Calculated properties

formula	system	method	remark	result
polar orthorhombic (Pca21) ZrO2 with Al on 6.25% of the cation sites, compensating vacancies on 1.56% of the O sites and uncompensated vacancies on 3.12% of the O sites	stress-free, one quasi-random Zr30Al2O61 cell	r2SCAN+rVV10	not checked against measurements	Hill bulk modulus 203 GPa; Hill shear modulus 90 GPa
a-InGaZnO (In:Ga:Zn = 2:1:3)	Zn atom (bonded to 5 O; 2.26 Å from the defect) at interstitial H (charge +1; as a hydroxyl; nearest metals Zn at 2.3 Å, Zn at 2.4 Å, Ga at 2.5 Å, In at 2.9 Å and In at 2.9 Å)	LAK on r2SCAN geometries	such values missed their lab check; a learned potential made the glass	quadrupole coupling C_Q of ⁶⁷Zn 23.3 MHz
a-InGaZnO (In:Ga:Zn = 2:2:1)	O atom (bonded to 1 In and 2 Ga at 1.86 to 2.16 Å), non-defective cell, melt-quench realization 4	HSE06 on r2SCAN geometries	such values missed their lab check; a learned potential made the glass	quadrupole coupling C_Q of ¹⁷O 5.08 MHz
the reaction SiF2I* → SiFI* + F* on Si-terminated C49-TiSi2(021) (axes a < c < b)	-	harmonic transition-state theory on RPBE//rev-vdW-DF2	-	log10 of the backward rate constant in s⁻¹ (300 °C, per site at unit coverages) 6.8